First-principles data

[MACE-MPA-0 (machine-learned potential)] cubic ZrSe2 (zirconium(IV) selenide) (Fm-3m, no. 225): energy relative to the P42/nmc structure = 11.14 meV/atom
[LDA] HfS2 (Fm-3m): energy relative to the P42/nmc structure = 78.42 meV/atom
[PBE+D3(BJ)] ZrS2 (I41/amd): energy relative to the P42/nmc structure = -64.17 meV/atom
[r²SCAN] baddeleyite-type TiO2 (P21/c) (remark: doubtful: it includes the strain energy of another functional's geometry): energy relative to the P42/nmc structure = -84.68 meV/atom